monoclinic BaYF5(010) slab [C2/c, No. 15], top layer 2 F, then Ba, from the bulk band edges; r²SCAN; VBM depth below vacuum 7.32 eV